Calculated properties

Within HSE06 hybrid DFT, a missing oxygen atom complexed with a tungsten dopant on a hafnium site in baddeleyite-type HfO2 (charge +2, spin 1, on the O site with 3 Hf at a mean 2.08 Å, about C1 symmetry, nucleus: O with 1 W at 2.02 Å and 3 Hf at 2.17 to 2.39 Å, 2.02 Å from the atom with the most spin) is found to have an isotropic ¹⁷O hyperfine constant A_iso of -1.16 MHz, an axial component of the ¹⁷O hyperfine tensor, (A∥ − A_iso)/2 of -3.67 MHz, an e²qQ/h for ¹⁷O of -2.30 MHz, an EFG asymmetry parameter η of 0.58, a spin-up minus spin-down electron count in the atom's Voronoi cell of 0.091 electrons and a Np↑ − Np↓ in the atom's PAW sphere of 0.024 electrons.